Simulation summary

At the r2SCAN level, monoclinic (P21/c) ZrO2 with Al on 12.5% of the cation sites, Si on 6.25% of the cation sites and compensating vacancies on 3.12% of the O sites (stress-free, one quasi-random Zr26Al4Si2O62 cell) (remark: not checked against measurements; the polar phase is strongly distorted) shows an energy relative to the polar o-phase (Pca2_1) of -102.3 meV per formula unit.
According to LDA, an antiparallel bilayer of BN in Ab Cb stacking (sites lettered from the bottom, anions in capitals) (remark: not checked against measurements) has an energy relative to Ab Ba stacking of 2.67 meV per unit cell, an interlayer distance between facing atomic planes of 3.261 Å, an interlayer shear mode frequency in the rigid-layer approximation of 29.5 cm^-1 and a LB mode frequency (rigid-layer approximation) of 79.5 cm^-1.
At the HSE06 level, an N vacancy near the interface of pseudomorphic Al0.25Ga0.75N on GaN(0001) (6.2 Å deep in GaN from interface 2, the N-polar (000-1) face of GaN in contact with Al0.25Ga0.75N, 4-fold Ga coordinated) (remark: one site in one model; this method missed its lab check) shows a ΔQ between the relaxed geometries of charge states +3 and +1 of 7.5 amu^½ Å.
According to scalar-relativistic CCSD(T), the Cs–Os pair (neutral atoms, isolated) (lowest-lying state found, measured from the free-atom dissociation limit) (remark: not checked against measurements; lacks spin-orbit coupling, which matters here) has a V(r = 2 Å) of 2.860 eV, a V(r = 2.2 Å) of 0.750 eV, a V(r = 2.4 Å) of -0.381 eV and a V(r = 2.6 Å) of -0.934 eV.
According to HSE06, substitutional Fe on the Ga site neighboring the N vacancy (Fe_Ga–V_N) in wurtzite gallium mononitride (P63mc) (charge +2, spin 2, about Cs symmetry, nucleus: Ga with 4 N at 1.94 to 1.97 Å, 3.03 Å from the atom with the most spin, mean of 2 alike) (remark: the isotropic part lacks core polarization) has a ⁶⁹Ga A-tensor eigenvalue of least magnitude of 7.22 MHz, a gallium-69 hyperfine parameter along the principal axis of second-strongest coupling of 7.89 MHz and a largest-magnitude principal value of the ⁶⁹Ga hyperfine tensor of 10.8 MHz.
At the r²SCAN-D4//ωB97X-D3(BJ) level, the gas-phase dissociative ionization e⁻ + MoCp(OMe) → Mo(OMe) + Cp⁺ + 2 e⁻ (remark: not checked against measurements) shows a thermodynamic threshold energy at 0 K of 12.07 eV.
At the scalar-relativistic MP2 level, the C–Ti pair (neutral atoms, isolated) (lowest-lying state found, central collision (b = 0), energy in the centre-of-mass frame) (remark: not checked against measurements) shows an apsis of the collision at 1 eV of 1.211 Å, an apsis of the collision at 3 eV of 1.165 Å, an apsis of the collision at 10 eV of 1.058 Å, an apsis of the collision at 30 eV of 0.909 Å, an apsis of the collision at 100 eV of 0.711 Å and an apsis of the collision at 300 eV of 0.523 Å.
At the LDA level, an AbA-BcB-AbA-stacked WSe2/MoSe2/WSe2 heterotrilayer (atomic planes listed from the bottom, A/B/C for anions, layers strained to share one in-plane unit cell) (remark: not checked against measurements) shows a VBM energy with the top-side vacuum level set to zero of -5.114 eV and a conduction band minimum relative to the top vacuum level of -4.077 eV.